When the (110) surface of UAu2Al2 (Cmme) (4.3 Å film) is calculated with GGA-PBEsol (remark: not the ground state), the specific surface energy is 1.40 J m-2.
We ran optB88-vdW on the (010) surface plane of Al3TaTi2 (Cmmm) (11.9 Å thick film) (remark: doubtful: it includes the strain energy of another functional's geometry) and found that its specific surface energy is 1.67 J m-2.
When the (11-20) surface of VPd2Au (R3m) (6.9 Å film) is calculated with r²SCAN, the specific surface energy is 1.65 J m-2.
When the (001) surface plane of AlY2 (Pnma) (4.7 Å thick film) is calculated with PET-OMat-S (machine-learned potential), the specific surface energy is 1.14 J m-2.
We ran HSE on the (110) surface plane of RhFe2Zr3 (P4/mmm) (9.0 Å thick film) (remark: doubtful: it includes the strain energy of another functional's geometry) and found that its specific surface energy is 1.66 J m-2.
We ran r2SCAN+rVV10 on the (11-20) surface plane of PbMgSe2 (R3m) (8.0 Å thick film) and found that its specific surface energy is 0.49 J m-2.
We ran PET-MAD-S 1.6 (machine-learned potential) on the (100) surface of Ti2IrGe2 (P4/mnc) (12.8 Å film) and found that its specific surface energy is 1.67 J m-2.
We ran r²SCAN on the (110) surface of MoCo2Al (P4/mmm) (3.8 Å film) and found that its specific surface energy is 2.80 J m-2.
We ran r²SCAN on the (11-20) surface plane of Sn2SrTe3 (P-3m1) (9.0 Å thick film) and found that its specific surface energy is 0.31 J m-2.
We ran r²SCAN on the (001) surface plane of SnNbTi2 (Cmcm) (4.7 Å thick film) (remark: doubtful: the cells may differ in a second way, such as a distortion that only some of them made, so their differences needn't come from the stated change) and found that its specific surface energy is 1.73 J m-2.
We ran GGA-PBEsol on the (001) surface of CrSbS3 (Pnma) (18.8 Å film) and found that its specific surface energy is 0.21 J m-2.
When the (10-11) surface plane of Zn3Ni2Pd2 (R-3m) (7.0 Å thick film) is calculated with HSEsol (remark: doubtful: it includes the strain energy of another functional's geometry), the specific surface energy is 1.76 J m-2.
When the (100) surface plane of CaHOF (Pmn21) (7.0 Å thick film) is calculated with LDA (remark: doubtful: it includes the strain energy of another functional's geometry), the specific surface energy is 0.98 J m-2.
We ran r2SCAN+SOC on the (100) surface plane of BiSnIn (I4mm) (5.4 Å thick film) (remark: doubtful: it includes the strain energy of another functional's geometry) and found that its specific surface energy is 0.25 J m-2.
We ran optPBE-vdW on the (001) surface plane of PtIr (I41/amd) (3.9 Å thick film) (remark: doubtful: it includes the strain energy of another functional's geometry) and found that its specific surface energy is 2.37 J m-2.
When the (110) surface of MoRhPt (I4mm) (3.9 Å film) is calculated with BEEF-vdW (remark: doubtful: it includes the strain energy of another functional's geometry), the specific surface energy is 2.40 J m-2.
We ran MACE-MPA-0 (machine-learned potential) on the (100) surface of Cu2O (Cmcm) (5.5 Å film) and found that its specific surface energy is 0.80 J m-2.
We ran N12 on the (010) surface of Sc2S3 (C2/c) (5.4 Å film) (remark: doubtful: it includes the strain energy of another functional's geometry) and found that its specific surface energy is 0.42 J m-2.
When the (0001) surface plane of Co3Ta (P63/mmc) (8.2 Å thick film) is calculated with PET-OMat-S (machine-learned potential), the specific surface energy is 2.36 J m-2.
We ran GGA-PBEsol on the (010) surface plane of AgYSrSTe2 (Cmcm) (21.4 Å thick film) and found that its specific surface energy is 0.60 J m-2.
We ran PBEsol+SOC on the (100) surface plane of AlFeMn (P4/nmm) (4.2 Å thick film) and found that its specific surface energy is 2.68 J m-2.
When the (10-11) surface of PtCu6 (R-3) (12.9 Å film) is calculated with r2SCAN+SOC (remark: doubtful: it includes the strain energy of another functional's geometry), the specific surface energy is 1.82 J m-2.
We ran r²SCAN on the (010) surface plane of V2NiS4 (C2/m) (7.9 Å thick film) and found that its specific surface energy is 0.69 J m-2.
When the (110) surface of Pt10GeSi4 (C2/m) (10.7 Å film) is calculated with HSE (remark: doubtful: it includes the strain energy of another functional's geometry), the specific surface energy is 2.02 J m-2.
We ran r2SCAN+rVV10 on the (100) surface of AuCu2Zn (I-4m2) (9.4 Å film) and found that its specific surface energy is 1.68 J m-2.
We ran GGA-PBEsol on the (001) surface plane of Ti4MgN5 (Immm) (7.5 Å thick film) and found that its specific surface energy is 3.25 J m-2.
When the (10-10) surface of Y3AsS2 (P-3m1) (10.2 Å film) is calculated with r²SCAN, the specific surface energy is 1.23 J m-2.
When the (100) surface plane of KGeNO (Pca21) (8.6 Å thick film) is calculated with r²SCAN, the specific surface energy is 0.92 J m-2.
We ran EAM (force field) on the (001) surface plane of MoTi5 (P-1) (6.6 Å thick film) and found that its specific surface energy is 1.29 J m-2.
We ran r²SCAN on the (110) surface plane of tin monosulfide (I4/m) (11.8 Å thick film) and found that its specific surface energy is 0.10 J m-2.
When the (110) surface plane of HfCu2Se2Te (C2/m) (11.5 Å thick film) is calculated with r²SCAN, the specific surface energy is 0.54 J m-2.
When the (001) surface plane of Cu2Au (I41/amd) (17.2 Å thick film) is calculated with EAM (force field), the specific surface energy is 1.31 J m-2.